At the r2SCAN molecular dynamics level, the recoil ejection of Cl from the surface of Cl/GaAs(110) at a coverage of 1.5 atoms/nm² on the initially bare surface (4.538 eV Cl recoil perpendicular to and away from the surface, outermost site, 1 Cl–Ga surface bond, cell area 1.35 nm², 0 K, one run) shows a maximum restoring force on the Cl atom of 2.02 eV/Å, a displacement of Cl along the outward surface normal at the maximum restoring force of 0.77 Å, an exit angle relative to the surface normal as the chlorine breaks free of 25 deg, an in-plane kinetic energy of Cl on leaving the surface of 0.13 eV, a total kinetic energy of the slab atoms at the moment the Cl comes clear of 0.10 eV and a maximum atomic displacement in the slab as the Cl atom clears the surface of 0.42 Å.
According to optB88-vdW//rev-vdW-DF2, *CH3N(C)CH2C(CH3)O → *CH3N(C)CH2C(CH2)O + *H over Ni(111) (remark: the same calculation in rev-vdW-DF2 missed its lab check) has an activation energy from the adsorbed reactant of 0.60 eV.
According to DD-PBE0 on HSE06 geometries, substitutional zinc on the boron site in zinc-blende boron nitride (charge 0, spin 1/2, about C3v symmetry, nucleus: B with 4 N at 1.50 to 1.58 Å, 3.19 Å from the atom with the most spin, mean of 6 alike) has an isotropic ¹¹B hyperfine coupling constant of -2.13 MHz, an A_dip(¹¹B) (A∥ = A_iso + 2A_dip) of 0.40 MHz and a Voronoi spin population of the atom of -0.001 electrons.
At the HSE06 on r2SCAN geometries level, an O atom (bonded to 1 In and 3 Zn; 2.86 Å from the defect) at interstitial H (charge -1; as a hydroxyl; nearest metals Zn at 2.3 Å, Zn at 2.4 Å, Zn at 2.5 Å, In at 2.5 Å and Zn at 2.8 Å) in amorphous In-Ga-Zn oxide (In:Ga:Zn = 5:1:6) (remark: such values missed their lab check; a learned potential made the glass; it may ionize in a larger cell; metals trap two of the electrons, and in HSE06 such forms are almost never as stable as charge +1) shows a nuclear quadrupole coupling constant C_Q of ¹⁷O of 2.51 MHz.
According to RPBE//rev-vdW-DF2, N2O adsorbed on the Rh(111) surface with 1.9 preadsorbed EtCp ligands per nm² (periodic surface cell of 1.57 square nanometres) (remark: the same calculation in rev-vdW-DF2 missed its lab check on clean surfaces) has an adsorption energy E_ads (negative = bound) of 0.26 eV.
At the HSE06 ΔSCF on r2SCAN geometries level, a Zn atom (with a share of the trapped electrons; neighbours O at 1.98, 2.01 and 2.08 Å; nearest metal In at 2.68 Å; 1.86 Å from the defect) at an O vacancy holding one H (charge -1; as H on metal; the missing O was bonded to 1 In and 3 Zn; nearest metals Zn at 1.9 Å, Zn at 2.0 Å, Zn at 2.1 Å, In at 2.2 Å and Zn at 3.1 Å) in amorphous In-Zn oxide (In:Zn = 1:3) (remark: not checked against measurements; a learned potential made the glass; it may ionize in a larger cell; metals trap two of the electrons, and in HSE06 such forms are almost never as stable as charge +1; without the cell's charged background, about 0.2 eV higher per unit of positive charge) shows a Zn 2p binding energy relative to the average for zinc in the defect-free film of -0.30 eV.
According to harmonic transition-state theory on rev-vdW-DF2, HCHO(ads) → HCO(ads) + H(ads) on acetylacetonate-covered Ru(0001) (2.5 ligands/nm²) (1.59 nm² cell, acac: acetylacetonate) (remark: this method missed its lab check on clean surfaces' barriers) has a decadic logarithm of the forward rate coefficient in s⁻¹ at 200 °C of 10.4, a decadic logarithm of the forward rate coefficient in s⁻¹ at 300 °C of 10.9 and a decadic logarithm of the forward rate coefficient in s⁻¹ at 400 °C of 11.3.
According to r2SCAN+rVV10, the reaction Si-O + CH3OH → Si-OCH3 + H-O of one molecule with one Si-O bond in amorphous Zn2SiO4 (at one 1.66 Å bond picked as typical, with the attacked Si bonded to 4 O, and the leaving O to 2 Si and 1 Zn at angles of 120° and 121° to the bond, at the transition state) (remark: a learned potential made the glass; other bonds change too; a higher saddle may lie on the way) has a Bader charge on the attacked Si atom of 3.21 e, a Bader charge on the leaving O atom of -1.51 e, a net atomic charge of the molecule's O from Bader analysis of -1.36 e and a net Bader charge on the transferring H of 0.68 e.
According to rev-vdW-DF2, solid Fe2(iPr-amd)4 (molecular solid, C2/c, 2 f.u. per primitive cell) has a d_avg(Fe–N) of 2.077 Å, a min. intermol. H-H dist. of 2.10 Å, an intermolecular d_min(C···H) of 2.91 Å and a min. intermol. C-C dist. of 3.62 Å.
At the LAK on r2SCAN geometries level, a Zn atom (bonded to 5 O; to 4 O without the defect; 3.25 Å from the defect) at an O vacancy with one H 2.3 Å away (charge -1; as H on metal; the missing O was bonded to 1 In and 2 Ga; the metals nearest to the vacant site are Ga at 1.5 Å, Zn at 1.6 Å, Zn at 2.3 Å, Ga at 2.5 Å and Ga at 3.0 Å) in amorphous InGaZnO4 (remark: such values missed their lab check; a learned potential made the glass; metals trap two of the electrons, and in HSE06 such forms are almost never as stable as charge +1) shows a ⁶⁷Zn quadrupolar coupling constant C_Q of 15.9 MHz.
According to r2SCAN+rVV10, Ti_3/CH3–Si(111) (one CH3 on each top-layer Si atom) (remark: this method missed its lab check; reactions weren't searched for, so a lower one may exist) has a ΔE (surface-bond-breaking vs lowest-energy intact configuration) of -5.40 eV.
At the r2SCAN level, a Zn atom (bonded to 4 O; 3.03 Å from the defect) at an O vacancy holding one H (charge -1; as H on metal; the missing O was bonded to 2 In, 1 Ga and 1 Zn; nearest metals Ga at 1.6 Å, In at 2.1 Å, In at 2.2 Å, Zn at 2.9 Å and Zn at 3.0 Å) in amorphous oxide with a metal composition of In:Ga:Zn = 3:2:1 (remark: such values missed their lab check; a learned potential made the glass; it may ionize in a larger cell; metals trap two of the electrons, and in HSE06 such forms are almost never as stable as charge +1) shows a ⁶⁷Zn quadrupolar coupling constant C_Q of 29.9 MHz and an electric field gradient asymmetry parameter of 0.58.
According to HSE06, substitutional calcium on the aluminum site adjacent to substitutional zinc on the aluminum site in 2H-aluminum nitride (charge +1, spin 3/2, about Cs symmetry, nucleus: Al with 4 N at 1.85 to 1.95 Å, 1.95 Å from the atom with the most spin, mean of 2 alike) (remark: a state with opposed spins is lower; the ground state is unsure; the isotropic part lacks core polarization) has an a_iso(²⁷Al) of -7.26 MHz and a ²⁷Al anisotropic hyperfine constant b (A∥ = a + 2b) of 0.30 MHz.
At the r2SCAN on r2SCAN+rVV10 geometries level, the reaction La-O + H2 → La-H + H-O of one molecule with one La-O bond in a-La2O3 (bond selected as typical, La–O distance 2.41 Å, first shell of 7 O for the attacked La and 3 La for the leaving O, La–O–La angles involving the bond 104°, 122°) (remark: barely checked against measurements; a learned potential made the glass; other bonds change too; probably about 0.2 eV too low, to judge by coupled cluster on molecules; the search is unsure in glasses with a metal; the attacked bond doesn't fully break; the product is barely a minimum) shows an E_act with respect to the molecule's most favorable state next to the bond of 0.45 eV.
According to HSE06//r2SCAN+rVV10, fluorinated MgO(111) with a bridging-F density of 13.1 nm⁻² and a HF coverage of 2.2 nm⁻² (in-plane supercell area: 0.92 nm2) has a surface-modification-induced change in vacuum level relative to the electrostatic potential at the slab center of 0.58 eV.
According to optB88-vdW//rev-vdW-DF2, the SiH2F2 adsorbate on the Si/Ti-terminated Ti5Si3(0001) facet (remark: the same calculation in rev-vdW-DF2 missed its lab check; the program warned about an electronic state) has an adsorption energy E_ads (negative = bound) of -2.26 eV and a formation energy relative to HF(g), SiH4(g) and H2(g) of -4.85 eV.